formula	symmetry	functional	result
Er-Co-Zn compound ErCoZn	Imma, orthorhombic	PBEsol+DMFT	highest long-lived on-site d-electron moment in the paramagnetic (PM) phase 0.243 Bohr magnetons; maximum equal-time d-shell moment 1.438 Bohr magnetons; mass enhancement m*/m 1.300
hafnium manganese sulfide HfMn$_2$S$_6$	P-3m1, trigonal	PBEsol+DMFT	highest long-lived on-site d-electron moment in the paramagnetic (PM) phase 3.240 Bohr magnetons; maximum equal-time d-shell moment 3.463 Bohr magnetons
silver chromium nickel telluride AgCr$_4$NiTe$_8$	F-43m, cubic	PBEsol+DMFT	highest long-lived on-site d-electron moment in the paramagnetic (PM) phase 3.234 Bohr magnetons; maximum equal-time d-shell moment 3.468 Bohr magnetons
lithium aluminum rhodium oxide Li$_2$AlRhO$_4$	P2/m, monoclinic	PBEsol+DMFT	highest long-lived on-site d-electron moment in the paramagnetic (PM) phase 0.051 Bohr magnetons; maximum equal-time d-shell moment 0.986 Bohr magnetons